Computed values

Sc4CSeS2 (I4/mmm) was studied in DFT-PBEsol, where its elastic stiffness constant C33 equals 241.5 GPa, its elastic stiffness constant C44 equals 56.96 GPa, its highest Gamma-point phonon wavenumber of the calculated cell equals 535.3 1/cm, its ν_VRH equals 0.220, its longitudinal acoustic velocity (polycrystalline average) equals 7.092 km/s and its transverse elastic wave velocity in the polycrystal equals 4.247 km/s. Within DFT-PBEsol, ordered In0.75Ga0.25P0.5Sb0.5 (R3m) is found to have an elastic stiffness constant C33 of 107.1 GPa, an elastic stiffness constant C44 of 23.47 GPa, a ν_VRH of 0.289, an empirical Vickers hardness estimate of 4.061 GPa, a longitudinal acoustic velocity (polycrystalline average) of 4.146 km/s and a transverse elastic wave velocity in the polycrystal of 2.258 km/s. Within DFT-PBEsol, ordered Cd0.2Hg0.8Te (I-4) is found to have an elastic stiffness constant C33 of 52.49 GPa, an elastic stiffness constant C44 of 20.41 GPa and a ν_VRH of 0.350. Sc3BiTe2 (I4/mmm) was studied in DFT-PBEsol, where its elastic stiffness constant C33 equals 166.8 GPa, its elastic stiffness constant C44 equals 19.79 GPa, its ν_VRH equals 0.286, its longitudinal acoustic velocity (polycrystalline average) equals 4.142 km/s, its transverse elastic wave velocity in the polycrystal equals 2.267 km/s and its Debye temperature from elastic constants equals 257.3 K. Within DFT-PBEsol, Sc2Hf3N4 (P-3m1) is found to have an elastic stiffness constant C33 of 405.0 GPa, an elastic stiffness constant C44 of 88.09 GPa, a ν_VRH of 0.264, a longitudinal acoustic velocity (polycrystalline average) of 6.053 km/s, a transverse elastic wave velocity in the polycrystal of 3.427 km/s and a Debye temperature from elastic constants of 488.6 K. Fe2GeSi (P4/mmm) was studied in DFT-r2SCAN, where its elastic stiffness constant C33 equals 402.6 GPa, its elastic stiffness constant C44 equals 49.80 GPa, its ν_VRH equals 0.348, its longitudinal acoustic velocity (polycrystalline average) equals 6.468 km/s, its transverse elastic wave velocity in the polycrystal equals 3.124 km/s and its Debye temperature from elastic constants equals 471.3 K. Ta2Mn3Ni (P63/mmc) was studied in DFT-PBEsol, where its elastic stiffness constant C33 equals 463.7 GPa, its elastic stiffness constant C44 equals 108.9 GPa, its highest Gamma-point phonon wavenumber of the calculated cell equals 342.4 1/cm, its ν_VRH equals 0.309, its longitudinal acoustic velocity (polycrystalline average) equals 5.808 km/s and its transverse elastic wave velocity in the polycrystal equals 3.054 km/s. Within DFT-PBEsol, WRu3Si2 (P4/mmm) is found to have an elastic stiffness constant C33 of 479.8 GPa, an elastic stiffness constant C44 of 124.6 GPa and a ν_VRH of 0.297. Within DFT-r2SCAN, CaCuBi (P63mc) (remark: doubtful: it relaxed to a cell whose proportions differ from the given one's by over 8%) is found to have an elastic stiffness constant C33 of 39.43 GPa, an elastic stiffness constant C44 of 26.82 GPa, a ν_VRH of 0.213, a longitudinal acoustic velocity (polycrystalline average) of 3.453 km/s, a transverse elastic wave velocity in the polycrystal of 2.085 km/s and a Debye temperature from elastic constants of 235.3 K. Within rVV10, AsSCl (P3m1) is found to have an elastic stiffness constant C33 of 36.10 GPa, an elastic stiffness constant C44 of 10.57 GPa and a ν_VRH of 0.283. Sc3FeIn3Ge2 (P-62m) was studied in DFT-PBEsol, where its elastic stiffness constant C33 equals 134.3 GPa, its elastic stiffness constant C44 equals 69.39 GPa, its ν_VRH equals 0.259, its longitudinal acoustic velocity (polycrystalline average) equals 5.013 km/s, its transverse elastic wave velocity in the polycrystal equals 2.860 km/s and its Debye temperature from elastic constants equals 355.3 K. Within DFT-PBEsol, Zr2Al2Si2C5 (R-3m) is found to have an elastic stiffness constant C33 of 298.9 GPa, an elastic stiffness constant C44 of 155.7 GPa and a ν_VRH of 0.228. VSiTe (P4/nmm) was studied in rVV10, where its elastic stiffness constant C33 equals 57.73 GPa, its elastic stiffness constant C44 equals 10.08 GPa and its ν_VRH equals 0.277. La8Sb5S3 (R-3m) was studied in DFT-r2SCAN, where its elastic stiffness constant C33 equals 92.55 GPa, its elastic stiffness constant C44 equals 51.58 GPa, its ν_VRH equals 0.259, its longitudinal acoustic velocity (polycrystalline average) equals 4.307 km/s, its transverse elastic wave velocity in the polycrystal equals 2.455 km/s and its Debye temperature from elastic constants equals 256.9 K. Within DFT-PBEsol, Sc5Al3 (P4/mmm) is found to have an elastic stiffness constant C33 of 97.71 GPa, an elastic stiffness constant C44 of 79.79 GPa, a ν_VRH of 0.237, a longitudinal acoustic velocity (polycrystalline average) of 6.587 km/s, a transverse elastic wave velocity in the polycrystal of 3.865 km/s and a Debye temperature from elastic constants of 468.6 K. Within DFT-PBEsol, ZrV3C4 (R-3m) is found to have an elastic stiffness constant C33 of 527.9 GPa, an elastic stiffness constant C44 of 228.6 GPa, a ν_VRH of 0.224, a longitudinal acoustic velocity (polycrystalline average) of 9.476 km/s, a transverse elastic wave velocity in the polycrystal of 5.651 km/s and a Debye temperature from elastic constants of 874.4 K. Within DFT-PBEsol, Co2ZrGe2 (I4/mmm) is found to have an elastic stiffness constant C33 of 297.3 GPa, an elastic stiffness constant C44 of 91.08 GPa, a ν_VRH of 0.289, a longitudinal acoustic velocity (polycrystalline average) of 5.971 km/s, a transverse elastic wave velocity in the polycrystal of 3.251 km/s and a Debye temperature from elastic constants of 446.1 K. LaPt3Sb (I4mm) was studied in DFT-PBEsol, where its elastic stiffness constant C33 equals 221.9 GPa, its elastic stiffness constant C44 equals 50.64 GPa, its ν_VRH equals 0.358, its longitudinal acoustic velocity (polycrystalline average) equals 3.824 km/s, its transverse elastic wave velocity in the polycrystal equals 1.800 km/s and its Debye temperature from elastic constants equals 220.4 K. Within DFT-PBEsol, Mg4GaSn (P4/mmm) is found to have an elastic stiffness constant C33 of 74.31 GPa, an elastic stiffness constant C44 of 28.42 GPa, a ν_VRH of 0.254, a longitudinal acoustic velocity (polycrystalline average) of 4.840 km/s, a transverse elastic wave velocity in the polycrystal of 2.779 km/s and a Debye temperature from elastic constants of 318.9 K. Ta5AlSi2 (I4/mcm) was studied in DFT-PBEsol, where its elastic stiffness constant C33 equals 376.0 GPa, its elastic stiffness constant C44 equals 139.5 GPa and its ν_VRH equals 0.232. hafnium germanate (HfGeO4) (I41/amd) was studied in DFT-PBEsol, where its elastic stiffness constant C33 equals 463.9 GPa, its elastic stiffness constant C44 equals 92.22 GPa, its highest Gamma-point phonon wavenumber of the calculated cell equals 896.9 1/cm, its ν_VRH equals 0.315, its longitudinal acoustic velocity (polycrystalline average) equals 6.686 km/s and its transverse elastic wave velocity in the polycrystal equals 3.475 km/s. Sc3RhGa3Si2 (P-62m) was studied in DFT-PBEsol, where its elastic stiffness constant C33 equals 209.2 GPa, its elastic stiffness constant C44 equals 99.10 GPa, its ν_VRH equals 0.234, its longitudinal acoustic velocity (polycrystalline average) equals 6.269 km/s, its transverse elastic wave velocity in the polycrystal equals 3.697 km/s and its Debye temperature from elastic constants equals 479.7 K. ordered In0.875Ga0.125Se0.625S0.375 (P3m1) was studied in rVV10, where its elastic stiffness constant C33 equals 40.43 GPa, its elastic stiffness constant C44 equals 7.96 GPa and its ν_VRH equals 0.298. Within DFT-PBEsol, HfTi2Ge2 (P4/mbm) is found to have an elastic stiffness constant C33 of 206.8 GPa, an elastic stiffness constant C44 of 99.86 GPa, a ν_VRH of 0.231, a longitudinal acoustic velocity (polycrystalline average) of 5.595 km/s, a transverse elastic wave velocity in the polycrystal of 3.309 km/s and a Debye temperature from elastic constants of 428.8 K.